With transition-state theory on ωB97M-V//r2SCAN+rVV10, we obtain for the reaction [C5H7O2]* + Ru(EtCp)2 → EtCp* + [C5H7O2]Ru(EtCp)* (Ru(EtCp)2 = bis(ethylcyclopentadienyl)ruthenium) at a full inhibitor layer of acetylacetone (enol) (bound by Hacac + OH* → C5H7O2* + H2O; 3.6 per nm²) on amorphous Al2O3 surface bearing 7.2 OH groups per nm² (1.11 nm² periodic slab, gas held at 10 Pa) (remark: not checked against measurements; a surface atom is drawn up, over an unknown barrier; crowded by its periodic images; from a constrained structure, not a true saddle; one patch of a glass that a learned potential made; the slab has a lower form; with estimated vibrations) an Arrhenius activation energy at 250 °C, relative to the adsorbed state of 4.43 eV and a log10 of the rate constant from the adsorbed state in s⁻¹ at 250 °C of -30.8. With rev-vdW-DF2//r2SCAN+rVV10, we obtain for aniline adsorbed on SiO2 (amorphous, Si-CH3 surface density 4.1/nm²) (1.45 nm² of surface per supercell) (remark: not checked against measurements; one patch of a glass that a learned potential made; the slab may have a lower form) an adsorption energy for molecular (undissociated) adsorption, negative if favorable of -0.76 eV. With rev-vdW-DF2//r2SCAN+rVV10, we obtain for the etch step *WOF + *F → WOF2(g) (the W is an adatom, and takes F from the terrace) on F-covered W(110) (0.9 F atoms per nm² on the terrace) (periodic surface cell, 1.13 nm² in area) (remark: not checked against measurements; a structure isn't fully relaxed; its electronic state is in doubt; the open-shell product is less sure) a ΔE_r for forming the separated products of 4.93 eV, an energy to desorb the gaseous product of 4.11 eV and a desorption energy of the gaseous product from its lowest adsorbed form found of 4.60 eV. Calculations on a surface Co atom (bonded to 7 Si, and to C of the adsorbate; 1.2 Å below the adsorbate-free surface's top heavy atom) beside intact adsorbed W(CO)6 on bare CoSi2(111) slab whose topmost trilayer is Si–Co–Si (θ = 0.91 nm⁻²) with r2SCAN ΔSCF on r2SCAN+rVV10 geometries (remark: its lab check passed, but had no case like this; partly dissociated, with a bond stretched by over 18%; its calibration, in a metal, may not carry over; at best metastable, as a reacted form is lower) yield a Co 2p3/2 BE (vs. E_F, one-point calibration to experiment) of 778.58 eV.